We ran PBEsol on monoclinic ScYSi2O7 (C2/c) (C2 ordering, 33% unlike pairs) (remark: doubtful: it includes the strain energy of another functional's geometry) and found that its formation enthalpy is -3.28 eV per atom.
We ran r2SCAN on CSi5N8 (R-3m) (remark: doubtful: it includes the strain energy of another functional's geometry) and found that its formation enthalpy is -0.50 eV per atom.
When tetragonal CuCoTi2 (P4/mmm) is calculated with MACE-MPA-0 (machine-learned potential), the formation enthalpy is -0.21 eV per atom.
When cubic CrLiCsO4 (F-43m) is calculated with AM05, the formation enthalpy is -2.22 eV per atom.
We ran PBE on tetragonal ordered InP0.25As0.75 (I-42m) and found that its formation enthalpy is -0.24 eV per atom.
We ran LDA on monoclinic Nb5TaP6 (Cm) and found that its formation enthalpy is -1.10 eV per atom.
We ran MACE-MPA-0+D3(BJ) (machine-learned potential) on trigonal ordered GaTe0.25Se0.25S0.5 (P3m1) and found that its formation enthalpy is -0.56 eV per atom.
We ran r2SCAN on trigonal Hg6SSe2Te3 (P3m1) and found that its formation enthalpy is -0.19 eV per atom.
When monoclinic ZnFePBr (Pm) is calculated with PBE, the formation enthalpy is -0.10 eV per atom.
We ran r2SCAN on trigonal WTiS3Te (P3m1) (remark: doubtful: it includes the strain energy of another functional's geometry) and found that its formation enthalpy is -0.88 eV per atom.
When trigonal VWCr2N4 (P3m1) is calculated with PBEsol, the formation enthalpy is -0.80 eV per atom.
We ran PBEsol on AgTlGe2O6 (R-3) and found that its formation enthalpy is -1.10 eV per atom.
We ran TPSS on monoclinic ordered PbGe1.5Si3.5 (Cm) (remark: doubtful: it includes the strain energy of another functional's geometry) and found that its formation enthalpy is 0.22 eV per atom.
When monoclinic Sn2CSi5 (Cm) is calculated with PBE, the formation enthalpy is 0.38 eV per atom.
We ran PBE+D3(BJ) on orthorhombic CaSrPI (Pmm2) and found that its formation enthalpy is -1.17 eV per atom.
When tetragonal ordered Al0.5Ga0.5Bi (P-4m2) is calculated with MACE-MPA-0 (machine-learned potential) (remark: doubtful: it relaxed to a cell whose proportions differ from the given one's by over 8%), the formation enthalpy is 0.06 eV per atom.
When tetragonal B2NP (P-4m2) is calculated with PBEsol, the formation enthalpy is -0.38 eV per atom.
We ran LDA on monoclinic GaSc6YN8 (Pm) and found that its formation enthalpy is -1.99 eV per atom.
We ran r2SCAN on cubic perovskite RuSrO3 and found that its formation enthalpy is -2.06 eV per atom.
We ran PBE on Ti2C (Fd-3m) and found that its formation enthalpy is -0.71 eV per atom.
When monoclinic Ti3PdGe2Si2 (Pm) is calculated with rev-vdW-DF2 (remark: doubtful: it includes the strain energy of another functional's geometry), the formation enthalpy is -0.39 eV per atom.
When tetragonal Hf2ZrBa3O9 (P4/mmm) is calculated with PBEsol, the formation enthalpy is -3.44 eV per atom.
We ran optB86b-vdW on tetragonal TaTiC2 (P4/mmm) and found that its formation enthalpy is -0.89 eV per atom.
In experiments on TiSi (Pnma), the formation enthalpy is -164.6 kJ/mol (298 K). We ran MACE-MPA-0 (machine-learned potential) on TiSi (Fm-3m) and found that its formation enthalpy is -0.44 eV per atom.